[HSE06 on r2SCAN geometries] amorphous InGaZnO_x (In/Ga/Zn molar ratio 2/1/1), Ga atom (bonded to 5 O; 3.94 Å from the defect) at an O vacancy (charge 0; the missing O was bonded to 2 In, 1 Ga and 1 Zn; nearest metals Ga at 2.2 Å, Zn at 2.2 Å, In at 2.3 Å, In at 2.6 Å and In at 3.0 Å) (remark: such values missed their lab check; a learned potential made the glass; includes a lasting rearrangement of the glass): quadrupole interaction constant C_Q of the ⁷¹Ga nucleus = 10.1 MHz
[LAK on r2SCAN geometries] amorphous In-Ga oxide (In:Ga = 1:2), In atom (bonded to 5 O; 2.71 Å from the defect) at interstitial H (charge +1; as a hydroxyl; nearest metals Ga at 2.4 Å, In at 2.6 Å, In at 2.7 Å, In at 3.0 Å and Ga at 3.1 Å) (remark: such values missed their lab check, which had only other elements; a learned potential made the glass): ¹¹⁵In quadrupolar coupling constant C_Q = 196 MHz
[DFT-HSE06] GaAs, Ga vacancy paired with a substitutional S impurity at the As site, most favourable atomic arrangement for each defect charge (remark: the spin is unsure): lowest principal value of the force dipole tensor at defect charge q = 0 (positive when it dilates the crystal) = -9.5 eV, intermediate eigenvalue of the elastic dipole tensor in charge state 0 (positive for lattice expansion) = -9.5 eV, largest principal value of the elastic dipole tensor in charge state 0 (positive for lattice expansion) = 0.1 eV
[DFT-r2SCAN] amorphous InGaZnO_x (In/Ga/Zn molar ratio 1/4/1), Zn atom (bonded to 4 O; 2.67 Å from the defect) at interstitial H (charge -1; as a hydroxyl; nearest metals Zn at 2.4 Å, Ga at 2.5 Å, In at 2.6 Å, Zn at 2.7 Å and Zn at 2.7 Å) (remark: such values missed their lab check; a learned potential made the glass; it may ionize in a larger cell; metals trap two of the electrons, and in HSE06 such forms are almost never as stable as charge +1): ⁶⁷Zn quadrupole coupling constant (C_Q) = 31.3 MHz, electric-field-gradient (EFG) asymmetry η = 0.17